First-principles data

Within r²SCAN, YZr5O12 [P1] is found to have an elastic constant (C24) of -7.4 GPa, an elastic constant (C25) of 6.4 GPa, an elastic constant (C26) of -16.7 GPa, an elastic constant (C34) of 37.9 GPa, an elastic constant (C35) of 8.2 GPa and an elastic constant (C36) of -11.9 GPa.

CaHfSb2 [R-3m] was studied in r2SCAN+rVV10, where its elastic constant (C11) equals 109 GPa, its elastic constant (C12) equals 30.7 GPa, its elastic constant (C13) equals 45.7 GPa, its elastic constant (C33) equals 95.6 GPa, its elastic constant (C44) equals 52.1 GPa and its elastic constant (C14) equals 21.0 GPa.